Calculated properties

Q: What does HSE06 give for Sn4S7Se (space group #160) (at 6 GPa)?
A: The computed E_gap is 1.56 eV.